Simulation summary

Crystal & System & Theory & Remark & IR intensity per cell with the field normal to the surface [km/mol] \\
\hline
Si(100)-2×1 saturated with one OH and one H per dimer (OH groups aligned on one side of the row) & band of the symmetric C-H stretch of CH3 bonded to C (3 modes per cell) at the reacting site after the step O-H* + Hf(NEtMe)4 → O-Hf(NEtMe)3* + HNEtMe, cell covering 1.2 square nanometres & rev-vdW-DF2 & not checked against measurements; the product may have lower forms & 15 \\
OH-terminated amorphous SiO₂ (4.1 OH nm⁻²) & band of the symmetric C-H stretch of CH3 bonded to N (2 modes per cell) at the reacting site after the step O-H* + SiMe2(NMe2)2 → O-SiMe(NMe2)2* + CH4, cell covering 1.5 square nanometres & rev-vdW-DF2 & not checked against measurements; one small patch, and a learned potential made the glass; the product may have lower forms & 36 \\